We ran DFT-PBE on Ta2HfO6 (P-3m1) (constrained to the HfZr2O6 lattice) and found that its mean distance to the closest neighbouring atom is 2.194 Å and its average nearest-neighbor distance at the 8-coordinate Ta site is 2.197 Å.
We ran DFT-PBEsol on a sheet of LiGaTe2 (on the lattice of InGaTe2) (remark: doubtful) and found that its mean distance to the closest neighbouring atom is 2.705 Å and its average nearest-neighbor distance at the 4-coordinate Li site is 2.718 Å.
We ran DFT-PBE on AlInMgO4 (R3m) (ε = +2% along [1-100], all other strain components zero) and found that its mean distance to the closest neighbouring atom is 1.969 Å, its shortest O–neighbor distance in the first coordination shell is 1.874 Å and its first-shell O bond distance (max.) is 2.227 Å.
When cubic ZrO2 is calculated with DFT (r2SCAN) (remark: doubtful), the mean distance to the closest neighbouring atom is 2.204 Å.
We ran DFT (LDA) on AlGaNP (P3m1) ((0001) in-plane biaxial strain of -3%, no out-of-plane cell relaxation) and found that its mean distance to the closest neighbouring atom is 2.020 Å, its shortest Ga–neighbor distance in the first coordination shell is 1.939 Å and its first-shell Ga bond distance (max.) is 2.265 Å.
When a two-dimensional structure of NiSe (under an in-plane biaxial strain of +1%) is calculated with DFT-PBEsol, the mean distance to the closest neighbouring atom is 2.309 Å, the vertical distance between the top and bottom atoms is 2.574 Å, the shortest Ni–neighbor distance in the first coordination shell is 2.309 Å and the first-shell Ni bond distance (max.) is 2.711 Å.
When Ta2LiAgO6 (R3) (constrained to the NaLiTa2O6 lattice) is calculated with DFT-PBEsol, the mean distance to the closest neighbouring atom is 1.996 Å and the average nearest-neighbor distance at the 6-coordinate Ag site is 2.514 Å.
We ran DFT-PBEsol on PbSnGe2 (P-4m2) (ε = -3% along [001], all other strain components zero) and found that its mean distance to the closest neighbouring atom is 2.649 Å, its shortest Ge–neighbor distance in the first coordination shell is 2.637 Å and its first-shell Ge bond distance (max.) is 2.687 Å.
When ordered Sn0.5Si0.5O2 (P-421m) (constrained to the SnGeO4 lattice) is calculated with DFT-PBE, the mean distance to the closest neighbouring atom is 1.881 Å and the average nearest-neighbor distance at the 6-coordinate Si site is 1.895 Å.
When WMo2 (Fmmm) (+2% biaxial strain in the (100) plane, other dimensions held) is calculated with DFT-PBE, the mean distance to the closest neighbouring atom is 2.781 Å, the shortest Mo–neighbor distance in the first coordination shell is 2.781 Å and the first-shell Mo bond distance (max.) is 2.785 Å.
We ran DFT-PBEsol on ordered In0.5Ga0.5P (P3m1) (+3% shear deformation between [11-20] and [1-100]) and found that its mean distance to the closest neighbouring atom is 2.401 Å, its shortest P–neighbor distance in the first coordination shell is 2.356 Å and its first-shell P bond distance (max.) is 2.544 Å.
When Ge2Si5C (Pmm2) (+1.8% shear deformation between [010] and [001]) is calculated with DFT-PBEsol, the mean distance to the closest neighbouring atom is 2.158 Å, the shortest Si–neighbor distance in the first coordination shell is 1.919 Å and the first-shell Si bond distance (max.) is 2.432 Å.
We ran DFT-PBEsol on In2GaP3 (P3m1) (+1.2% shear strain between [1-100] and [11-20]) and found that its mean distance to the closest neighbouring atom is 2.444 Å, its shortest Ga–neighbor distance in the first coordination shell is 2.350 Å and its first-shell Ga bond distance (max.) is 2.451 Å.
We ran DFT (r2SCAN) on SnSi3C2Ge2 (Pmm2) (+2.4% biaxial strain in the (001) plane, other dimensions held) and found that its mean distance to the closest neighbouring atom is 2.160 Å, its shortest Si–neighbor distance in the first coordination shell is 1.988 Å and its first-shell Si bond distance (max.) is 2.344 Å.
When ScRe5Sn2C2 (I4/mmm) (on the lattice of ScMn5Sn2C2) is calculated with DFT-PBE, the mean distance to the closest neighbouring atom is 2.211 Å and the average nearest-neighbor distance at the 2-coordinate Re site is 2.030 Å.
We ran DFT-PBEsol on Ta2O5 (Cmmm) ((100) in-plane biaxial strain of +2%, no out-of-plane cell relaxation) and found that its mean distance to the closest neighbouring atom is 1.961 Å, its shortest Ta–neighbor distance in the first coordination shell is 1.926 Å and its first-shell Ta bond distance (max.) is 2.236 Å.
When ZnNa2Br4 (Pnma) ((001) in-plane biaxial strain of +1.6%, no out-of-plane cell relaxation) is calculated with DFT-PBEsol, the mean distance to the closest neighbouring atom is 2.564 Å, the shortest Na–neighbor distance in the first coordination shell is 2.942 Å and the first-shell Na bond distance (max.) is 3.029 Å.
We ran DFT-PBEsol on HfTi2CN2 (Immm) ((100) in-plane biaxial strain of -2.4%, no out-of-plane cell relaxation) and found that its mean distance to the closest neighbouring atom is 2.127 Å, its shortest N–neighbor distance in the first coordination shell is 2.125 Å and its first-shell N bond distance (max.) is 2.168 Å.
We ran DFT-PBEsol on 2H-AlP (ε = +3% along [11-20], all other strain components zero) and found that its mean distance to the closest neighbouring atom is 2.383 Å, its shortest P–neighbor distance in the first coordination shell is 2.383 Å and its first-shell P bond distance (max.) is 2.399 Å.
When GaInAg7Au (Pm) (constrained to the AuAg7InSn lattice) is calculated with DFT-PBEsol, the mean distance to the closest neighbouring atom is 2.866 Å and the average nearest-neighbor distance at the 12-coordinate Ga site is 2.958 Å.
When ZnSe (P63mc) (on the lattice of ZnS) is calculated with DFT-PBE, the mean distance to the closest neighbouring atom is 2.357 Å and the average nearest-neighbor distance at the 4-coordinate Se site is 2.359 Å.
When ZrS2 (P21/c) (ε = +1.5% along [001], all other strain components zero) is calculated with DFT-PBEsol, the mean distance to the closest neighbouring atom is 2.524 Å, the shortest Zr–neighbor distance in the first coordination shell is 2.475 Å and the first-shell Zr bond distance (max.) is 2.676 Å.
We ran DFT-PBEsol on InGa2Al2As5 (I-4m2) (+3% biaxial strain in the (001) plane, other dimensions held) and found that its mean distance to the closest neighbouring atom is 2.528 Å, its shortest Ga–neighbor distance in the first coordination shell is 2.513 Å and its first-shell Ga bond distance (max.) is 2.523 Å.
When hexagonal Na3Sb (constrained to the Na3Bi lattice) is calculated with DFT-PBEsol, the mean distance to the closest neighbouring atom is 3.158 Å and the average nearest-neighbor distance at the 11-coordinate Sb site is 3.350 Å.
We ran DFT (r2SCAN) on Al4Ir2Ru2Mo (P3m1) (ε = +3% along [0001], all other strain components zero) and found that its mean distance to the closest neighbouring atom is 2.508 Å, its shortest Mo–neighbor distance in the first coordination shell is 2.508 Å and its first-shell Mo bond distance (max.) is 2.723 Å.
When In2Sc3YN6 (Cm) (ε = -2.25% along [100], all other strain components zero) is calculated with DFT-PBE, the mean distance to the closest neighbouring atom is 2.235 Å, the shortest In–neighbor distance in the first coordination shell is 2.252 Å and the first-shell In bond distance (max.) is 2.394 Å.
When ZrGeTe4 (Cmc21) (ε = -3.6% along [001], all other strain components zero) is calculated with r2SCAN+D3(BJ), the mean distance to the closest neighbouring atom is 2.717 Å, the shortest Ge–neighbor distance in the first coordination shell is 2.656 Å and the first-shell Ge bond distance (max.) is 2.814 Å.
When WNbTe4 (Pmn21) ((100) in-plane biaxial strain of +2.4%, no out-of-plane cell relaxation) is calculated with PBE+D3(BJ), the mean distance to the closest neighbouring atom is 2.772 Å, the shortest Nb–neighbor distance in the first coordination shell is 2.763 Å and the first-shell Nb bond distance (max.) is 2.956 Å.
When ordered Ga0.75Al0.25As (Pm) (+3% shear deformation between [001] and [100]) is calculated with DFT-PBE, the mean distance to the closest neighbouring atom is 2.484 Å, the shortest Ga–neighbor distance in the first coordination shell is 2.487 Å and the first-shell Ga bond distance (max.) is 2.506 Å.
We ran DFT-PBE on Sn2Pb3S2Se3 (R-3m) ((10-10) in-plane biaxial strain of +3%, no out-of-plane cell relaxation) and found that its mean distance to the closest neighbouring atom is 3.028 Å, its shortest Sn–neighbor distance in the first coordination shell is 2.926 Å and its first-shell Sn bond distance (max.) is 3.111 Å.
When Al2AsSb (P3m1) (on the lattice of Ga2AsSb) is calculated with DFT-PBEsol, the mean distance to the closest neighbouring atom is 2.515 Å and the average nearest-neighbor distance at the 4-coordinate Al site is 2.554 Å.
When MgZn3O4 (P3m1) (+2.4% biaxial strain in the (0001) plane, other dimensions held) is calculated with DFT-PBEsol, the mean distance to the closest neighbouring atom is 2.007 Å, the shortest O–neighbor distance in the first coordination shell is 1.999 Å and the first-shell O bond distance (max.) is 2.016 Å.